Calculated properties

According to LDA, SnAgCuMgTe4 in P2, monoclinic (superlattice with a 2 + 2 repeat) (remark: doubtful: it includes the strain energy of another functional's geometry) has a formation energy of -0.16 eV/atom.
At the PET-MAD-S 1.6 (machine-learned potential) level, AgRu4MoNbTi in P4/mmm, tetragonal (superlattice with a 1 + 1 repeat) shows a formation energy of -0.15 eV/atom.
At the GGA-PBEsol level, Hf3Ti3Au2 in Pmmm (1 + 1 superlattice) shows a formation energy of -0.26 eV/atom.
At the PET-OMat-S (machine-learned potential) level, MnCoRu4Sb2 in P4/mmm (1 + 1 superlattice) shows a formation energy of 0.10 eV/atom.
At the HSE06 level, RhIrTi in P2/c, monoclinic (superlattice with a 2 + 2 repeat) shows a formation energy of -0.87 eV/atom.
According to r²SCAN, SnAuBa in Pnma, orthorhombic has a formation energy of -0.75 eV/atom.
According to r²SCAN, Pt2Ir2W in P4/n, tetragonal (superlattice with a 2 + 2 repeat) has a formation energy of -0.21 eV/atom.
According to HSE06, NiAs-type SnIr (remark: doubtful: it includes the strain energy of another functional's geometry) has a formation energy of -0.35 eV/atom.